cubic Hf$_2$TcCo (Fm-3m)
functional: r²SCAN
shear modulus: 90 GPa
Young's modulus: 231 GPa

monoclinic Sc$_4$ZrO (C2/c)
functional: r2SCAN+rVV10
shear modulus: 48 GPa
Young's modulus: 122 GPa

orthorhombic Ti$_2$TaC$_3$ (Pnma)
functional: r²SCAN
shear modulus: 220 GPa
Young's modulus: 527 GPa

Na$_2$SO$_4$-V
functional: r²SCAN
shear modulus: 25 GPa
Young's modulus: 64 GPa
experiment: shear modulus = 22.3 GPa (thenardite, single crystal, 298 K, isotropic aggregate value)

trigonal Ge$_2$Te$_3$ (P-31c)
functional: r2SCAN+rVV10
shear modulus: 9 GPa
Young's modulus: 24 GPa

monoclinic Zr$_5$Co$_2$ (C2/c)
functional: r²SCAN
shear modulus: 32 GPa
Young's modulus: 88 GPa

tetragonal ordered Hf$_{0.5}$Zr$_{0.5}$N (P4/mmm)
functional: r²SCAN
shear modulus: 162 GPa
Young's modulus: 406 GPa

monoclinic TaSe$_3$ (P2$_1$/m)
functional: r2SCAN+rVV10
shear modulus: 27 GPa
Young's modulus: 69 GPa

tetragonal GaRuO$_4$ (I4$_1$md)
functional: r²SCAN
shear modulus: 94 GPa
Young's modulus: 247 GPa

orthorhombic Sc$_3$ZrN$_4$ (Cmmm)
functional: r²SCAN
shear modulus: 175 GPa
Young's modulus: 417 GPa

tetragonal Li$_{24}$Mn$_3$SnCl$_{32}$ (I4/mmm)
functional: r2SCAN+U
shear modulus: 19 GPa
Young's modulus: 47 GPa

hexagonal VSe$_2$ (P6$_3$/mmc), spin polarisation off
functional: r2SCAN+rVV10
shear modulus: 28.6 GPa
Young's modulus: 70.8 GPa

tetragonal CsNaS (P4/nmm)
functional: r2SCAN+rVV10
shear modulus: 12 GPa
Young's modulus: 32 GPa

monoclinic CuAlP$_2$S$_6$ (P2$_1$/c)
functional: r2SCAN+D4
shear modulus: 22 GPa
Young's modulus: 55 GPa

BaHf4N6 (Cmcm)
functional: r²SCAN
shear modulus: 110 GPa
Young's modulus: 278 GPa

tetragonal MnCoGe$_4$ (I4/m)
functional: r²SCAN
shear modulus: 60 GPa
Young's modulus: 150 GPa

Ti2W2C3 (C2/m)
functional: r²SCAN
shear modulus: 166 GPa
Young's modulus: 410 GPa

Ta6Ni16Ge7 (Fm-3m)
functional: r²SCAN
shear modulus: 103 GPa
Young's modulus: 269 GPa

TiW2Re (Immm)
functional: r²SCAN
shear modulus: 132 GPa
Young's modulus: 342 GPa

MnCu8 (I4/mmm)
functional: r2SCAN+rVV10
shear modulus: 56 GPa
Young's modulus: 149 GPa

orthorhombic AgPS (Pnma)
functional: r2SCAN+rVV10
shear modulus: 17 GPa
Young's modulus: 46 GPa

monoclinic LiTlHPO$_3$ (C2)
functional: r2SCAN+rVV10
shear modulus: 11 GPa
Young's modulus: 30 GPa

tetragonal S$_2$O$_5$F$_2$ (P-42$_1$c)
functional: r2SCAN+rVV10
shear modulus: 6 GPa
Young's modulus: 15 GPa

cubic Sc$_4$Ni$_3$Ir (Im-3m)
functional: r²SCAN
shear modulus: 51 GPa
Young's modulus: 135 GPa

orthorhombic Ba$_2$Pd$_5$Ge$_4$ (Cmce)
functional: r²SCAN
shear modulus: 33 GPa
Young's modulus: 87 GPa

CuHg2GaSe4 (I-4)
functional: r²SCAN
shear modulus: 21 GPa
Young's modulus: 56 GPa

tetragonal BiOBr
functional: r2SCAN+rVV10
shear modulus: 28 GPa
Young's modulus: 68 GPa

cubic Ta$_5$W$_3$ (Im-3m), spin polarisation off
functional: r2SCAN+rVV10
shear modulus: 67.9 GPa
Young's modulus: 187 GPa

tetragonal Y$_2$RuZn$_4$ (P4/nmm)
functional: r²SCAN
shear modulus: 54 GPa
Young's modulus: 137 GPa

triclinic KSr$_2$Si$_3$O$_8$(OH) (P-1)
functional: r²SCAN
shear modulus: 39 GPa
Young's modulus: 102 GPa

ScW(PO4)3 (R-3)
functional: r²SCAN
shear modulus: 41 GPa
Young's modulus: 98 GPa

tetragonal TaVO$_4$ (I4$_1$md)
functional: r²SCAN
shear modulus: 108 GPa
Young's modulus: 280 GPa